Computed values

LuSc₅N₆ (P-3m1) was studied in HSE12s+SOC, where its computed minimum vertical band gap equals 2.016 eV.
Within DFT-LDA, C₂SbO₃ (C2/m) (remark: doubtful: it includes the strain energy of another functional's geometry) is found to have a heat of formation of -1.0 eV per atom.
Within rMS-RPBEl, RuCuZn2 (Fm-3m) is found to have an electronic density of states near the Fermi level (within about 0.2 eV) of 0.320 states/eV per atom and an average band velocity magnitude at E_F of 5.818 10⁵ m/s.
Al₂Se₅ (I4/m) was studied in MS2 (remark: doubtful: it includes the strain energy of another functional's geometry), where its heat of formation equals -0.6 eV per atom.
Within WC, CaAg₂GaS₄ (I-42m) (on the lattice of SrAg2GaS4) is found to have an electronic density of states near the Fermi level (within about 0.2 eV) of 0.343 states/eV per atom.
Within HLE17, HfSn₃SSe₇ (P3m1) (+2.4% biaxial strain in the (0001) plane, other dimensions held) is found to have a computed E_g of 0.9 eV.
Ba₂Sr₂As₂O (I4/mmm) was studied in SevenNet-0 (machine-learned potential) (remark: without LO-TO splitting), where its highest phonon wavenumber at q = 0 (without LO–TO splitting) equals 293 1/cm.
Within HLE17, PdPt₂TeS₄Se (P1) is found to have an electronic density of states near the Fermi level (within about 0.2 eV) of 0.244 states/eV per atom.